Computed values

(110) orthorhombic intermetallic CaHgCd2 surface in Cmcm, orthorhombic | r²SCAN | surface energy: 0.60 J/m²
tetragonal Cu2BeGeTe4 in I-4, tetragonal | r²SCAN | magnetic moment: 0.00 μB per atom
orthorhombic barium gallium hydride (BaGaH5) in Pmn2_1, orthorhombic | HSE | calculated least direct gap: 4.52 eV | calculated band gap with spin-orbit coupling: 4.17 eV
orthorhombic lithium tantalum oxide (Li2TaO3) in Immm, orthorhombic | r²SCAN | density: 7.38 g/cm³ | energy above competing phases: 100 meV/atom | cohesive energy: 5.84 eV/atom | states at Fermi level: 0.18 per eV per atom
Gd2W3O12 in Pbcn | r²SCAN | formation energy: -2.81 eV per atom; vs lab value: Gd2W3O12 (C2/c): formation enthalpy = -4607 kJ/mol (298 K)
orthorhombic Ni6SiB2 in Immm, orthorhombic, H at an interstitial site (H_i) | r²SCAN | binding energy of one added H atom: -0.20 eV | volume that one added H atom takes up: 2.0 Å³ | change of the cell's net moment with one H atom added: 0.00 μB
Zn2Sn2SbP3 in C2 | HSE | calculated band gap: 1.06 eV
tetragonal intermetallic YAg8 in I4/mmm, tetragonal | r²SCAN | density: 9.44 g/cm³ | energy above competing phases: 78 meV/atom | cohesive energy: 3.05 eV/atom | states at Fermi level: 0.33 per eV per atom